CaPbTi2O5S [Amm2] by DFT (PBE) (remark: doubtful: the cell and its end members may not have kept one structure) -> excess enthalpy over a mechanical mixture of Amm2 Pb2Ti2O5S and Amm2 Ca2Ti2O5S 15.21 meV/atom